Computed values

F on O's site next to a vacancy of O in alpha-quartz SiO2 (P3221) (net spin 0 μB at charge +1 and 1 μB at charge 0) was studied in r²SCAN (remark: this method missed its lab check), where its (+1/0) donor level above the valence band equals 4.08 eV and its donor ionization energy (+1/0) equals 2.53 eV.
Within G0W0 from r²SCAN + r²SCAN relaxation energies, Al-site Ba (BaAl) in luzonite-type Ga₀.₇₅Al₀.₂₅As (an ordered alloy) (remark: not converged with the cell's size; not checked against measurements) is found to have a (+1/0) donor level above the valence band of 0.39 eV and an acceptor ionization energy (0/−1) of 0.79 eV.
Within DD-r²SCAN, Ga-site Be next to Ga-site Ca (BeGa–CaGa) in monoclinic Ga₂O₃ (in its lowest form at each charge) (remark: not checked against measurements) is found to have an acceptor ionization energy (0/−1) of 1.95 eV, a pressure dependence of the (0/-1) level above EV, d(ET − EV)/dP of -13 meV/GPa and a ∂(E_CBM − ε(0/-1))/∂P of 58 meV/GPa.
S at a substitutional site next to a H interstitial defect (S_C–Hᵢ) in cubic diamond (C) (net spin 1 μB at charge 0 and 0 μB at charge -1) was studied in HISS (remark: this method missed its lab check), where its acceptor ionization energy (0/−1) equals 5.90 eV and its (0/−1) acceptor level below the conduction band equals 0.12 eV.
interstitial Ru in amorphous WO₃ (mean over cells' lowest sites) was studied in PBEsol on r²SCAN geometries (remark: not checked against measurements; a learned potential made the glass; this method may prefer other sites), where its (+3/+2) triple donor level above the valence band equals 1.42 eV.
Within DD-RSH-CAM, a Ni interstitial defect (Niᵢ) in alpha-MoTe₂ (remark: a lower state may be missing; less sure for a partly filled d or f shell; this method missed its lab check) is found to have a (+2/+1) double donor level above the valence band of 0.59 eV and a (+2/+1) double donor level below the conduction band of 0.55 eV.
a-InGaZnO₄:O_i (at a site where it rests at charge 0 as a peroxide ion, with O bonded to Ga at 2.04 Å, Zn at 2.16 Å, In at 2.27 Å, and O bonded to Ga at 2.06 Å, Ga at 2.15 Å, In at 2.42 Å) was studied in HSE06 (relaxed in HSE06) (remark: a learned potential made the glass; not checked against measurements, and a related check on crystals missed; one site in one model; includes a lasting rearrangement of the glass), where its (0/−2) transition level above the valence band equals 1.62 eV.
Within HISS, Ge at a substitutional site next to a Fe interstitial defect (Ge_Si–Feᵢ) in diamond cubic Si (Fd-3m) (net spin 3 μB at charge +1 and 2 μB at charge 0) (remark: the pair isn't bound at some charges; this method missed its lab check) is found to have a (+1/0) donor level above the valence band of 1.19 eV and a donor ionization energy (+1/0) of 0.24 eV.
Within DD-r²SCAN, Li on Mg's site in MgO (Fm-3m) (net spin 1 μB at charge 0 and 0 μB at charge -1) is found to have an acceptor ionization energy (0/−1) of 1.43 eV and a (0/−1) acceptor level below the conduction band of 7.19 eV. As measured, MgO (Fm-3m) has a defect level above the valence band of 0.69 eV (single crystal, for Li, acceptor, Li on Mg site, thermal activation energy, thermally stimulated depolarisation) and a defect level above the valence band of 0.69 eV (single crystal, for Li, acceptor, Li on Mg site, [Li]0 to [Li]- + hole, thermal activation energy of relaxation, thermally stimulated depolarization).
N-site C next to Al-site Sc (CN–ScAl) in wurtzite AlN (P6₃mc) (in its lowest form at each charge) was studied in DD-r²SCAN (remark: the pair may not be bound; not checked against measurements), where its acceptor ionization energy (0/−1) equals 2.76 eV, its pressure dependence of the (0/-1) level above EV, d(ET − EV)/dP equals 5 meV/GPa and its ∂(E_CBM − ε(0/-1))/∂P equals 39 meV/GPa.
Within r²SCAN, C on O's site next to N on O's site in HfO2 (Pca21) (in its lowest form at each charge) (remark: its two charges lie on unlike sites or axes; not checked against measurements) is found to have a (+3/+1) transition level above the valence band of 2.05 eV, a pressure dependence of the (+3/+1) level above EV, d(ET − EV)/dP of -7 meV/GPa and a ∂(E_CBM − ε(+3/+1))/∂P of 18 meV/GPa.
An Au interstitial defect (Auᵢ) in ordered Hf₀.₅Zr₀.₅O₂ (P2₁) (an ordered alloy) was studied in G0W0 from r²SCAN + r²SCAN relaxation energies (remark: a lower state may be missing; spin-orbit coupling matters here, and is left out; less sure for a partly filled d or f shell; the carriers may be the host's own; an unsure finite-size correction; a charge may not be stable; the host's gap may be too narrow; not converged with the cell's size; not checked against measurements), where its (+4/+3) transition level above the valence band equals 0.02 eV.